DFT results

CdAlSbSe (R3m), at 600 K / r²SCAN+rVV10 / κL along a 3.9 W/(m·K) / lattice thermal conductivity along the b axis 3.9 W/(m·K) / lattice thermal conductivity along [001] 3.2 W/(m·K)
Y2MnO2Se2 (P-4m2) / r²SCAN and HSE06 (remark: signs depend on the cell's orientation) / piezoelectric strain constant d15 15.8 pC/N / piezoelectric strain constant d31 0.2 pC/N